PBEsol predicts that CsCdI2Br (Fmmm) (remark: doubtful) has an electron effective mass of 0.25 m_e.